When ordered Rb0.5Li0.5Ta0.5Nb0.5O3 (space group No. 160) is calculated with PBEsol, the ρ is 5.989 g/cm^3, the ⟨dNN⟩ is 1.997 Å, the cell length a is 5.619 Å, the lattice parameter c is 14.06 Å and the mean Rb-site bond distance (CN = 12) is 2.834 Å.

We ran PBEsol on MnPO4 (space group No. 63) (-2% biaxial strain in the (001) plane) and found that its N(E) within ~0.4 eV of EF is 0.138 states/eV per atom, its spin polarization P close to the Fermi level is 99.61 % and its largest atomic spin magnetic moment is 3.612 μB.

We ran HSE06@PBE on ordered Cd0.25Zn0.75Se0.5Te0.5 (space group No. 6) and found that its calculated minimum direct energy gap is 1.416 eV.

When BiSbTe (space group No. 156) is calculated with optB88-vdW (remark: doubtful: it includes the strain energy of another functional's geometry), the formation energy per atom is -0.08 eV/atom.

When Pb4HgRh (space group No. 97) is calculated with PBEsol, the N(E) within ~0.2 eV of EF is 0.581 states/eV per atom.

We ran RPBE on Zn2CdS3 (space group No. 156) and found that its average electron effective mass is 0.17 m₀.

We ran PBE on BiLi3 (space group No. 194) and found that its lowest ω_opt(Γ) (< 0 if imaginary) is 39.05 1/cm.

We ran PBEsol on beta-CrPO4 (space group Cmcm) (+3% biaxial strain in the (001) plane, other dimensions held) (remark: not the ground state) and found that its harmonic mean of the directional hole effective masses is 2.211 m₀, its largest atomic spin magnetic moment is 2.809 μB, its E_strained − E_unstrained is 18.70 meV per atom and its half-trace of the in-plane stress tensor (compression negative) is 9.793 GPa. Experiment gives unstrained CrPO4 (β, CrVO4 type, Cmcm) an ordered moment of 2.5 μB (for Cr, neutron diffraction).

When SnSi5Ge6 (space group C2) (+2% biaxial strain in the (010) plane) is calculated with GFN1-xTB (tight binding) (remark: without LO-TO splitting), the highest Γ-point phonon frequency is 330 1/cm.

We ran r2SCAN+D4 on simple cubic As and found that its Voigt-Reuss-Hill Poisson ratio ν_VRH is 0.276, its longitudinal acoustic velocity (polycrystalline average) is 4.835 km s⁻¹, its transverse wave speed cT in a polycrystalline solid is 2.688 km s⁻¹ and its Debye temperature from elastic constants is 331.0 K. Experiment gives As (rhombohedral, R-3m) a Debye temperature of 285 K (mean value).

When Al2NiCo (space group No. 25) is calculated with PET-MAD-S 1.6 (machine-learned potential), the V/N is 12.0 Å³ per atom.

We ran WC on ordered Nb0.25Ta0.75 (space group No. 65) and found that its N(E) within ~0.2 eV of EF is 1.421 states/eV per atom and its Fermi velocity averaged over the Fermi surface is 4.567 10⁵ m/s.

When IrMn3 (space group No. 194) (-2.25% uniaxial strain along [1-100]) is calculated with PBE, the cell length a is 5.092 Å, the lattice parameter c is 4.057 Å, the ρ is 12.82 g/cm^3, the ⟨dNN⟩ is 2.441 Å, the shortest Mn nearest-neighbour distance is 2.406 Å and the longest Mn bond length in the first coordination shell is 2.782 Å. Experiment gives unstrained IrMn3 (L12 (AuCu3 type), Pm-3m) a density of 11070 kg/m³.

When ordered GeSe0.4Te0.6 (space group No. 166) (at 1.5 GPa) is calculated with r2SCAN, the V/N is 24.1 Å³ per atom.

When a sheet of MoSe2 (+1% biaxial strain in its plane) is calculated with HSE06@PBE, the calculated band gap Eg is 1.96 eV.

When ordered K1.5Na1.5Au3As2 (space group No. 8) is calculated with PBEsol, the formation energy per atom is -0.38 eV/atom.

When ordered Ge0.5Si0.5O2 (space group No. 65) (+3% biaxial strain in the (001) plane) is calculated with PET-OMAD-S+D3(BJ) (machine-learned potential), the E_strained − E_unstrained is 19.84 meV per atom and the half-trace of the in-plane stress tensor (compression negative) is 11.44 GPa.

When BiLi2AsF12 (space group No. 2) is calculated with PBE, the longest As bond length in the first coordination shell is 1.769 Å.

When BiTiLa2O6 (space group No. 123) is calculated with SevenNet-l3i5 (machine-learned potential), the lowest ω_opt(Γ) (< 0 if imaginary) is -281.1 1/cm.

When BaTiO3 (space group Amm2) (+2% biaxial strain in the (001) plane) is calculated with LDA, the E_strained − E_unstrained is 10.79 meV per atom and the half-trace of the in-plane stress tensor (compression negative) is 7.045 GPa.

We ran PBEsol on Co3Cu (space group No. 187) (+1.12% shear strain between [1-100] and [0001]) and found that its magnetic moment per atom is 1.21 μB per atom.

When AlGaNP (space group No. 25) (+0.5% biaxial strain in the (001) plane) is calculated with PBE, the E_strained − E_unstrained is 0.372 meV per atom and the half-trace of the in-plane stress tensor (compression negative) is 0.833 GPa.

When NaAg2PS4 (space group I-42m) (-3.6% uniaxial strain along [001], other dimensions held) is calculated with HSE06@PBE, the calculated band gap Eg is 2.93 eV.

When AuO2F6 (space group No. 2) (at 2 GPa) is calculated with r2SCAN+D3(BJ), the ρ is 5.393 g/cm^3, the ⟨dNN⟩ is 1.749 Å, the shortest O nearest-neighbour distance is 1.164 Å, the longest O bond length in the first coordination shell is 1.164 Å and the volume change is -6.299 %.

When Ga10MoNb (space group No. 148) is calculated with MS2 (remark: doubtful: it includes the strain energy of another functional's geometry), the formation energy per atom is -0.20 eV/atom.

When ordered GaTe0.375Se0.375S0.25 (space group No. 156) is calculated with PBE+D3(BJ) (remark: doubtful: the gap is so narrow that the bands may be inverted), the average electron effective mass is 0.11 m₀.

We ran PBE on AuCu3-type In3Sc (space group No. 221) and found that its Voigt-Reuss-Hill Poisson ratio ν_VRH is 0.328, its longitudinal acoustic velocity (polycrystalline average) is 3.541 km s⁻¹, its transverse wave speed cT in a polycrystalline solid is 1.793 km s⁻¹ and its Debye temperature from elastic constants is 210.0 K.

We ran r2SCAN+D3(BJ) on ordered Ga0.5Al0.5As (space group No. 8) (P3m1 order) (remark: doubtful: it includes the strain energy of another functional's geometry) and found that its energy per atom referenced to the Pmn21 atomic arrangement is -0.176 meV per atom.

We ran PET-MAD-S 1.6 (machine-learned potential) on Ti3ZrSi8 (space group Cm) and found that its formation energy per atom is -0.55 eV/atom.

When TaNaN2 (space group No. 166) (+4.5% biaxial strain in the (0001) plane) is calculated with LDA, the E_strained − E_unstrained is 68.13 meV per atom and the half-trace of the in-plane stress tensor (compression negative) is 19.59 GPa.

We ran PBEsol on NiFe2Co (space group No. 99) and found that its magnetic moment per atom is 1.83 μB per atom.

When Al2GaN3 (space group No. 21) is calculated with r2SCAN, the cell length a is 4.415 Å, the lattice constant b is 13.24 Å, the lattice parameter c is 4.409 Å, the ρ is 4.270 g/cm^3, the ⟨dNN⟩ is 1.900 Å and the shortest Ga nearest-neighbour distance is 1.950 Å.